[DFT-r2SCAN] Ga2S3 (Cm): Fröhlich coupling constant α_h = 2.2, Fröhlich coupling constant α_e = 0.98
[DFT-r2SCAN] M'-type TaYO4: Fröhlich coupling constant α_h = 3.6, Fröhlich coupling constant α_e = 3.2
[DFT-r2SCAN] cubic BN (F-43m, No. 216): Fröhlich coupling constant α_h = 0.64, Fröhlich coupling constant α_e = 0.47
[DFT-r2SCAN] chalcopyrite AgAlS2 (I-42d): Fröhlich coupling constant α_h = 1.3, Fröhlich coupling constant α_e = 0.54